Zn2AuInSn2Te8 in C2/m was studied in r2SCAN+rVV10, where its bulk modulus B equals 47 GPa.

Within DFT-r2SCAN, CuBe<sub>2</sub>BSe<sub>4</sub> in I-42m is found to have a bulk modulus B of 88 GPa.

AlTiN<sub>2</sub> in P4/mmm was studied in r2SCAN+rVV10, where its bulk modulus B equals 283 GPa.

Within r2SCAN+rVV10, RbLi2I2Br in Pnma is found to have a bulk modulus B of 12 GPa.

CaGe2As2 in R-3m was studied in r2SCAN+rVV10, where its bulk modulus B equals 56 GPa.

SrAl<sub>2</sub>Ge<sub>2</sub> in P-3m1 was studied in r2SCAN+rVV10, where its bulk modulus B equals 63 GPa.

Within DFT-r2SCAN, LiTiO<sub>2</sub> in P-4m2 is found to have a bulk modulus B of 143 GPa.

Within DFT-r2SCAN, ThHfSnO<sub>6</sub> in Pna2<sub>1</sub> is found to have a bulk modulus B of 178 GPa.